Simulation summary

rev-vdW-DF2 predicts that NH2 on W(110) (1.14 nm² cell) has a work function Φ at 10.5 nm⁻² of 2.48 eV, a mean net charge per adsorbate from Bader analysis, coverage 10.5 per nm² of -0.56 e, a work function Φ at 12.3 nm⁻² of 2.26 eV, a mean net charge per adsorbate from Bader analysis, coverage 12.3 per nm² of -0.56 e, a work function Φ at 14.1 nm⁻² of 2.11 eV and a mean net charge per adsorbate from Bader analysis, coverage 14.1 per nm² of -0.57 e.

RPBE on rescaled rev-vdW-DF2 geometries predicts that Cu in place of one Mo atom 4.0 Å below the stepped Mo(321) surface (remark: the same calculation in rev-vdW-DF2 missed its lab check on pure metals) has a Cu_Mo defect formation energy with chemical potentials from solid Cu and solid Mo of 1.07 eV.

r²SCAN gives an additional copper atom in the amorphous Si4O5N2 matrix (charge 0, mean over cells) (remark: not checked against measurements; a learned potential made the glass; charge or spin leaves the guest in some cells; a lower path may be missing) an effective migration barrier over 10 Å, measured from the lowest site of 2.42 eV.

RPBE//PBE0-D3(BJ) predicts that the gas-phase reaction MoO2Br2 → MoOBr2 + O (remark: not checked against measurements) has a ΔH_rxn at 298 K of 621.6 kJ mol⁻¹.

HSE06 (partly with r2SCAN force constants) + T-matrix and Boltzmann transport predicts that interstitial H in zinc-blende InAs [F-43m] (charge +1, no free-carrier scattering, 1e20 defects/cm³) (remark: the same calculation in r2SCAN missed its lab check on dopants that give free carriers; the defect's scattering is probably a little low; rough, as an atom is too loosely held to be harmonic) has a κ_ph at 300 K for a 20 nm phonon-boundary scattering length of 2.79 W m-1 K-1, a κ_ph at 300 K for a 100 nm phonon-boundary scattering length of 5.31 W m-1 K-1 and a κ_ph at 300 K for a 1000 nm phonon-boundary scattering length of 8.99 W m-1 K-1.

scalar-relativistic Hartree-Fock predicts that a single gas-phase pair of neutral P and Sb atoms (lowest electronic state found, classical scattering by the repulsive part of the potential, by centre-of-mass energy) (remark: not checked against measurements; the basis may hold a barely bound electron too tightly) has a σ_m at 3000 eV of 0.618 Å².

r²SCAN gives a H–H defect pair (H_i–H_i) in Ge (at the measured lattice, charge 0, atom: Ge with 4 Ge at 2.44 to 2.45 Å, 4.8 Å from the defect) a QTAIM atomic charge of Ge in the ground state of -0.01 e and a change in Ge Bader charge relative to the perfect crystal of -0.01 e.

r2SCAN+rVV10 predicts that an individual ruthenium atom on otherwise adsorbate-free NiSi(010) (Pnma indexing, smallest lattice constant b) (remark: the thin slab distorts; the surface is metastable, as it has a lower form) has a nearest-neighbor Si distance at the lowest-energy site of 2.29 Å, an adsorption height at the most stable site, measured from the clean surface's topmost atom of 0.53 Å, a net atomic charge from Bader analysis at the most stable site of -0.87 e and an abs(m_s) of the adatom from Hirshfeld partitioning, lowest-energy adsorption site of 0.00 μ_B.

r2SCAN+rVV10 gives the 180° domain wall on (21-30) in wurtzite CuI (an IDB* with a kink every 2½ cells, whose step moves those kinks) (remark: not checked against measurements; small changes of the gap are unreliable) a calculated E_g (of a single domain, on the supercell's k-mesh) of 1.7 eV, a calculated E_g (with the walls, on the supercell's k-mesh) of 1.7 eV, a VBM position relative to the single-domain VBM of -0.05 eV and a CBM shift with respect to the single domain of -0.08 eV.

scalar-relativistic CCSD(T) predicts that an isolated pair of neutral Sb and Lu atoms (lowest electronic state found, head-on collision, by centre-of-mass energy) (remark: not checked against measurements) has a distance of closest approach r_0 at E = 1 eV of 2.091 Å, a distance of closest approach r_0 at E = 3 eV of 1.993 Å, a distance of closest approach r_0 at E = 10 eV of 1.791 Å, a distance of closest approach r_0 at E = 30 eV of 1.539 Å and a distance of closest approach r_0 at E = 100 eV of 1.246 Å.

optB88-vdW//r2SCAN+rVV10 gives the reaction MoO2Cl2 → MoO2Cl* + Cl* at a full inhibitor layer of 3-hexyne (bound by hexyne → C6H9* + ½ H2; 2.7 per nm²) on bare Cu(111) (1.48 nm² cell) (remark: not checked against measurements) an apparent activation energy relative to the separated reactants of -0.95 eV, a change in transition-state energy on inhibition, inhibited minus uninhibited, most favourable site on each surface of -0.15 eV and a reaction energy from the separated reactants to the adsorbed products of -0.93 eV.

r2SCAN + Boltzmann transport with a constant mean free path predicts that Pb2Bi2Te5 [P-3m1] (r2SCAN structure) (remark: this method missed its lab check; without dispersion, so weakly bound layers or chains may lie too far apart; its Fermi surface is small, so slight doping could change this greatly; it has a gap, or nearly one, in some functional, so may be no metal; the bands' parts of the mean Hall coefficient nearly cancel, so unequal scattering could change even its sign; so anisotropic that a polycrystal's value can lie far from the mean) has an ordinary low-field Hall coefficient R_H for B ∥ a at 295 K (negative for electrons) of 183 ×10⁻¹⁰ m³/C, a low-field ordinary Hall coefficient R_H at 295 K for B ∥ c of 182 ×10⁻¹⁰ m³/C and a directional mean of the ordinary Hall coefficient for ω_cτ ≪ 1 at 295 K (R_H < 0 for electrons) of 183 ×10⁻¹⁰ m³/C.

r2SCAN+rVV10 predicts that La,Gd-codoped polar orthorhombic (Pca2_1) Hf0.5Zr0.5O2 with La on 3.12% and Gd on 3.12% of the cation sites and compensating vacancies on 1.56% of the O sites (stress-free, one quasi-random Hf15Zr15LaGdO63 cell, single domain, axis 1 the long one and 3 along the polarization as counted from fluorite) (remark: not checked against measurements) has an elastic constant C44 of 88 GPa, an elastic constant C55 of 85 GPa and an elastic constant C66 of 118 GPa.

r²SCAN predicts that an O atom (bonded to 2 In and 1 Ga at 1.86 to 2.13 Å) in amorphous In-Ga-Zn-O (In:Ga:Zn = 1:1:2) (defect-free, quenched sample 2) (remark: such values missed their lab check; a learned potential made the glass) has a C_Q(¹⁷O) of 5.67 MHz and a quadrupolar asymmetry parameter η_Q of 0.40.

r2SCAN+rVV10 gives α-cristobalite SiO2(101) (4.9 single silanols per nm²) with adsorbed BBr3 (coverage 0.61 per nm², intact) (remark: this method missed its lab check) an adsorption energy E_ads (negative = exothermic) of -0.80 eV.

transition-state theory with Eckart tunneling on PW6B95-D3(BJ)//ωB97X-D3(BJ) predicts that the gas-phase silylation Ru(C2H5)Cp(CO)2 + SiHCl3 → Ru(SiCl3)Cp(CO)2 + C2H6 (remark: not checked against measurements; part of the path wasn't followed, so the barrier may be higher) has a log10 k_HPL at 100 °C (k in cm³/molecule/s) of -36.5, a log10 k_HPL at 200 °C (k in cm³/molecule/s) of -32.0, a log10 k_HPL at 300 °C (k in cm³/molecule/s) of -29.1 and a log10 k_HPL at 400 °C (k in cm³/molecule/s) of -27.0.

binary-encounter-Bethe (BEB) theory on Hartree-Fock orbitals with an ωB97M-V threshold gives gaseous SnCl(NH2)3 (name: triamidochlorotin) (remark: not checked against measurements) an electron-impact ionization rate constant (Maxwellian EEDF, T_e = 2 eV) of 3.3e-16 m³/s, an electron-impact ionization rate constant (Maxwellian EEDF, T_e = 3 eV) of 2.8e-15 m³/s, an electron-impact ionization rate constant (Maxwellian EEDF, T_e = 5 eV) of 1.8e-14 m³/s and an electron-impact ionization rate constant (Maxwellian EEDF, T_e = 10 eV) of 9.7e-14 m³/s.

HSE06 gives one N atom replacing one O atom in amorphous In-Ga-Zn oxide (In:Ga:Zn atomic ratio 2:1:1) (at an O site originally bonded to Zn at 1.94 Å, In at 2.12 Å, In at 2.14 Å, In at 2.19 Å, Fermi level at the conduction band minimum, against ½N2 and ½O2) (remark: a learned potential made the glass; not checked against measurements, and a related check on crystals missed; a single hole may be bound too weakly; one site in one model) an E_f (q = 0) of 5.12 eV.

r²SCAN predicts that a Ga atom (bonded to 5 O; 3.50 Å from the defect) at interstitial H (charge -1; as H on metal; nearest metals Zn at 1.8 Å, In at 1.8 Å, Zn at 3.0 Å, Ga at 3.0 Å and In at 3.0 Å) in amorphous In-Ga-Zn oxide (In:Ga:Zn = 2:1:2) (remark: not checked against measurements; a learned potential made the glass; usually not the lowest form at this charge; includes a lasting rearrangement of the glass; without the cell's charged background, about 0.2 eV higher per unit of positive charge; with the core hole its sign may differ) has a Ga 1s binding energy shift without final-state effects, relative to the Ga average in the defect-free film of -0.10 eV and an initial-state Ga 1s core-level binding energy shift relative to the same atom in the defect-free structure of -0.03 eV.

r²SCAN predicts that a Zn atom (with a share of the trapped electrons; neighbours O at 2.01, 2.01 and 2.22 Å; nearest metal Ga at 2.48 Å; 3.75 Å from the defect) at interstitial H (charge -1; as a hydroxyl; nearest metals Ga at 2.4 Å, Ga at 2.5 Å, Zn at 2.8 Å, Ga at 2.9 Å and Ga at 3.1 Å) in InGaZnO4 in the amorphous phase (remark: such values missed their lab check; a learned potential made the glass; metals trap two of the electrons, and in HSE06 such forms are almost never as stable as charge +1) has a C_Q(⁶⁷Zn) of 27.1 MHz and a quadrupolar asymmetry parameter η_Q of 0.68.

r2SCAN+rVV10//rev-vdW-DF2 predicts that the reaction cyclo[CH2CH2CH2CHCHCH]* → chd* + H* on Si-terminated tetragonal WSi2(112) (chd: 1,3-cyclohexadiene) (remark: the same calculation in rev-vdW-DF2 missed its lab check; the barrier may be too low, as DFT didn't follow the whole path) has an E_TS − E_IS, with the adsorbed reactant as initial state of 0.84 eV.

rev-vdW-DF2 gives Fe(CO)5(s) (molecular crystal, space group C2/c, 2 formula units per primitive cell) a density ρ of 1.884 g/cm^3, a unique-axis lattice constant of 6.717 Å and a wavenumber of the lowest-lying optical phonon at the Brillouin zone center of 30 cm^-1.

LC-ωPBE-D3(BJ)/SMD//B3LYP-D4 gives the aqueous cleavage of the Si-C bond of Si(OH)F2-CH2SiH3 (a cluster model of SiC or SiCO) by HF (3 further explicit waters, etchant at 1 mol/L, associative path) (remark: this method missed its lab check; the change with temperature is unreliable) a log10 of the reaction rate per bond in 1/s from the Eyring equation at 80 °C with 1 M etchant of -10.4.

ωB97M-V//ωB97X-D3(BJ) gives gaseous RhBr4 (name: rhodium tetrabromide) (remark: a ground state's spin is unsure) a Rh 4d weight in the excess-electron MO of the relaxed anion of 59 %, a Br 4p weight in the excess-electron MO of the relaxed anion of 41 % and a root-mean-square radius of the excess electron's orbital at the optimized anion geometry of 1.9 Å.